H1 O5 P1 Si1 (C2/c); HSE06 hybrid DFT; calculated minimum vertical gap between the valence and conduction bands: 7.91 eV
Cd1 F3 Na1 (R3c); r2SCAN+rVV10; formation energy: -2.68 eV atom⁻¹